1. NiLaN (P4_2/mmc, no. 131): r²SCAN absorption of a small sphere in water (400 to 700 nm) 19 μm²/μm³, absorption of a small sphere in water (700 to 1350 nm) 6.1 μm²/μm³
2. PdZrSc2O (P4/mmm, no. 123): r²SCAN absorption of a small sphere in water (400 to 700 nm) 22 μm²/μm³, absorption of a small sphere in water (700 to 1350 nm) 7.0 μm²/μm³
3. Ca6As3O2 (I4/mmm, no. 139): r²SCAN absorption of a small sphere in water (400 to 700 nm) 2.3 μm²/μm³, absorption of a small sphere in water (700 to 1350 nm) 13 μm²/μm³
4. Ni5TiSb (P4/mmm, no. 123): r²SCAN absorption of a small sphere in water (400 to 700 nm) 12 μm²/μm³, absorption of a small sphere in water (700 to 1350 nm) 2.4 μm²/μm³
5. BiAuCu4 (F-43m, no. 216): r²SCAN absorption of a small sphere in water (400 to 700 nm) 17 μm²/μm³, absorption of a small sphere in water (700 to 1350 nm) 2.7 μm²/μm³
6. NiSrGe2 (Cmcm, no. 63): r²SCAN absorption of a small sphere in water (400 to 700 nm) 20 μm²/μm³, absorption of a small sphere in water (700 to 1350 nm) 8.8 μm²/μm³
7. ZnLa2CaN (P4/mmm, no. 123): r2SCAN+rVV10 absorption of a small sphere in water (400 to 700 nm) 28 μm²/μm³, absorption of a small sphere in water (700 to 1350 nm) 10 μm²/μm³
8. Zn3Ag4CaSr2 (P-4m2, no. 115): r²SCAN absorption of a small sphere in water (400 to 700 nm) 28 μm²/μm³, absorption of a small sphere in water (700 to 1350 nm) 3.9 μm²/μm³
9. Ga2Cu (I4/mcm, no. 140): r²SCAN absorption of a small sphere in water (400 to 700 nm) 7.0 μm²/μm³, absorption of a small sphere in water (700 to 1350 nm) 2.2 μm²/μm³
10. SnIn2Rh3 (P-3m1, no. 164): r²SCAN absorption of a small sphere in water (400 to 700 nm) 18 μm²/μm³, absorption of a small sphere in water (700 to 1350 nm) 9.3 μm²/μm³
11. In2YSr (P4/mmm, no. 123): r²SCAN absorption of a small sphere in water (400 to 700 nm) 17 μm²/μm³, absorption of a small sphere in water (700 to 1350 nm) 5.9 μm²/μm³
12. Sr2Au4Sn3Ge (P-4m2): r²SCAN absorption of a small sphere in water (400 to 700 nm) 22 μm²/μm³, absorption of a small sphere in water (700 to 1350 nm) 5.8 μm²/μm³